With PBEsol, we obtain for C14 TaCr2 a formation energy from the elements of -0.11 eV per atom. Measurements on TaCr2 (cubic, Fd-3m) find a formation enthalpy of -27 kJ/mol (298 K). With PBEsol, we obtain for Zn6As3BrCl2 (space group P31m, No. 157) a formation energy from the elements of -0.36 eV per atom.